{"compound": "2H-AlN", "system": "P atom occupying a N lattice site (PN), charge +3, spin 1/2, about C1 symmetry, nucleus: Al with 4 N at 1.87 to 2.01 Å, 3.06 Å from the atom with the most spin", "method": "HSE06", "remark": "a lower, rearranged state exists; the isotropic part lacks core polarization", "a_iso(²⁷Al) [MHz]": 12.3, "²⁷Al anisotropic hyperfine constant b (A∥ = a + 2b) [MHz]": 1.75}
{"compound": "alpha-Al2O3", "space_group": "R-3c", "system": "H interstitial (H(i)), charge 0, spin 1/2, about S6 symmetry, nucleus: Al with 6 O at 1.85 to 1.97 Å, 3.66 Å from the atom with the most spin, mean of 6 alike", "method": "HSE06", "remark": "this charge is never the stable one; the isotropic part lacks core polarization", "a_iso(²⁷Al) [MHz]": 4.83, "²⁷Al anisotropic hyperfine constant b (A∥ = a + 2b) [MHz]": 0.67}
{"compound": "quartz (SiO2)", "space_group": "P3221", "system": "Al-N pair (AlSi–NO), charge +1, spin 1/2, about C1 symmetry, nucleus: Al with 3 O at 1.66 to 1.95 Å and 1 N at 1.92 Å, part of the defect, 1.92 Å from the atom with the most spin", "method": "r2SCAN on HSE06 geometries", "remark": "the isotropic part lacks core polarization", "a_iso(²⁷Al) [MHz]": -28.9, "²⁷Al anisotropic hyperfine constant b (A∥ = a + 2b) [MHz]": 1.32}
{"compound": "diamond cubic Si", "space_group": "Fd-3m", "system": "Al-In pair (AlSi–InSi), charge -1, spin 1/2, about C3v symmetry, nucleus: Al with 3 Si at 2.39 to 2.40 Å and 1 In at 2.71 Å, part of the defect and with the most spin", "method": "r2SCAN on HSE06 geometries", "remark": "the isotropic part lacks core polarization", "a_iso(²⁷Al) [MHz]": 60.9, "²⁷Al anisotropic hyperfine constant b (A∥ = a + 2b) [MHz]": 31.0}